DFT results

a-Ti$_{0.8}$Sr$_{0.13}$Zr$_{0.07}$O$_{1.87}$
functional: r2SCAN meta-GGA
remark: a learned potential made the glass
static dielectric constant: 27.3

a-InZnO$_{x}$ (In:Zn = 82:18)
functional: r2SCAN meta-GGA
remark: a learned potential made the glass
static dielectric constant: 15.9

amorphous Ge32As20Se28Te20
functional: r2SCAN meta-GGA
remark: a learned potential made the glass
static dielectric constant: 15.1

amorphous calcium aluminum silicon oxynitride (Al/(Ca+Al+Si) = 0.34, Si/(Ca+Al+Si) = 0.3, N/(N+O) = 0.31)
functional: r2SCAN meta-GGA
remark: a learned potential made the glass
static dielectric constant: 9.81